DFT results

MgSr2TeO6 (C2/m, no. 12), magnesium on the strontium site
functional: r²SCAN with HSE06 band edges
unpaired electron count at charge +1: 1
unpaired electron count at charge 0: 0.00
unpaired electron count at charge -2: 0.00